Calculated properties

[r2SCAN+U] Cu3O8Ti3 (space group C2/m): mass density = 3.45 g/cm^3
[r2SCAN+rVV10] Be2PoTe (space group P3m1): formation energy from the elements = -0.3 eV/atom
[a learned potential, quasi-harmonic to first order, on a structure that the potential relaxed and DFT didn't] Ca4Al6O12Te (space group I-43m): αc (300 K, MLIP) = -0.6 10⁻⁶/K
[Boltzmann equation in r2SCAN, with Si's mass set to 9] V2CrMnSi (space group R3m), temperature: 300, mass of: Si, mass: 9.0: mean fractional linewidth ⟨Γ/ω⟩ at room temperature from the phonon BTE (r2SCAN, one element assigned a different mass) = 0.10 %, off-diagonal share of the phonon thermal conductivity at room temperature from r2SCAN Boltzmann transport with one atomic species assigned a different mass = 0.00 %, four-phonon contribution to the total scattering rate of heat-carrying phonons at room temperature with one element's mass modified (BTE, r2SCAN) = 9.0 %, mean free path Λ50 at which the normalized cumulative κ_lat reaches 0.5 (r²SCAN BTE, one element's mass modified, T = 300 K) = 210.8 nm
[r²SCAN] SnAs (space group P63/mmc): bulk modulus B0 = 69 GPa
[HSE] KCu3O2 (space group C2/m): formation energy from the elements = -0.8 eV/atom
[r2SCAN, from the Fermi surface] Ga6N5O (space group P3m1): average unscreened plasma frequency = 2.12 eV
[r2SCAN+rVV10] Ca4CoHf5O28SbTi5 (space group P1): mass density = 6.33 g/cm^3, ΔE vs. competing phases = 16 meV per atom, cohesive energy per atom = 6.85 eV/atom
[r2SCAN+U] Mn2O6Pd (space group Pbcn): calculated E_gap = 0.9 eV
[PBEsol, with HSE06's band energies] 4H-CSi: acoustic phonon contribution to electron resistivity (to the nearest 5%) = 20 %, electron transport lifetime τtr = 250 fs, mobility of electrons along the most favourable axis, calculated with full matrix elements = 1400 cm²/Vs, absolute value of the Seebeck coefficient S at n = 10¹⁸ cm⁻³ (n-type, same model) = 400 μV K⁻¹, HSE06 electron DOS effective mass = 0.76 mₑ, basal-plane electron mobility (tetragonal, trigonal or hexagonal crystal) = 1200 cm²/Vs
[r²SCAN] AlGa2Hf (space group P4/mmm), (212) surface plane: E_surf = 1.0 J/m2
[vdW-DF3-opt2] GeLi2Na4S2Sb (space group I4/mmm): mass density = 2.93 g/cm^3, ΔE vs. competing phases = 120 meV per atom, D(EF) = 0.16 per eV per atom
[Boltzmann equation in PET-MAD, on a structure that the potential relaxed and DFT didn't] O6Sb2Zn (space group P4_2/mnm), temperature: 300: off-diagonal share of the lattice thermal conductivity at room temperature in an MLIP-based BTE calculation = 2.12 %, relative contribution of four-phonon processes to the scattering of heat-carrying modes at room temperature, from the Boltzmann transport equation with a machine-learned potential = 7.1 %, mean free path above which phonons carry half of the heat at room temperature (Boltzmann transport, machine-learned potential) = 53.5 nm, lattice thermal conductivity κa at room temperature (Boltzmann transport, ML potential) = 17.93 W m⁻¹ K⁻¹, lattice contribution to the thermal conductivity along b at room temperature (Boltzmann transport, ML interatomic potential) = 17.93 W m⁻¹ K⁻¹, lattice thermal conductivity κL in the c direction at room temperature from the phonon BTE with a machine learning interatomic potential = 17.63 W m⁻¹ K⁻¹
[r²SCAN] In3O4 (space group Fd-3m): formation energy from the elements = -1.6 eV/atom
[r²SCAN] O12W3Y2 (space group P2_1/c): mass density = 6.86 g/cm^3, ΔE vs. competing phases = 12 meV per atom, cohesive energy per atom = 6.75 eV/atom [experiment: O12W3Y2 (Pbcn): density = 4.4 g/cm³]
[r²SCAN] O9Pb2V3 (space group P-3m1): mass density = 7.23 g/cm^3, ΔE vs. competing phases = 179 meV per atom, cohesive energy per atom = 5.34 eV/atom, D(EF) = 0.21 per eV per atom